{"formula": "zinc-blende carborundum", "case": "strontium replacing carbon, defect charge +4, concentration 1e20 cm⁻³, carrier-phonon scattering not included", "xc": "HSE06 (partly with r²SCAN force constants) + T-matrix and Boltzmann transport", "remark": "the same calculation in r2SCAN missed its lab check on dopants that give free carriers; the defect's scattering is probably a little low; from a small supercell, whose images affect the defect strongly; rough, as an atom is too loosely held to be harmonic", "mean phonon relaxation rate due to defect scattering at 2 THz [ns⁻¹]": 3.0, "mean phonon relaxation rate due to defect scattering at 3 THz [ns⁻¹]": 4.9, "mean phonon relaxation rate due to defect scattering at 4 THz [ns⁻¹]": 12, "mean phonon relaxation rate due to defect scattering at 6 THz [ns⁻¹]": 53, "mean phonon relaxation rate due to defect scattering at 8 THz [ns⁻¹]": 200, "mean phonon relaxation rate due to defect scattering at 12 THz [ns⁻¹]": 210}
{"formula": "monoclinic gallia", "case": "tin replacing gallium, Ga_oct site, charge state +1, n_def = 1 × 10²⁰ cm⁻³, scattering by free carriers not included", "xc": "HSE06 (partly with r²SCAN force constants) + T-matrix and Boltzmann transport", "remark": "the same calculation in r2SCAN missed its lab check on dopants that give free carriers; the defect's scattering is probably a little low", "mean phonon relaxation rate due to defect scattering at 1.5 THz [ns⁻¹]": 0.49, "mean phonon relaxation rate due to defect scattering at 2 THz [ns⁻¹]": 2.3, "mean phonon relaxation rate due to defect scattering at 3 THz [ns⁻¹]": 13, "mean phonon relaxation rate due to defect scattering at 4 THz [ns⁻¹]": 38, "mean phonon relaxation rate due to defect scattering at 6 THz [ns⁻¹]": 24}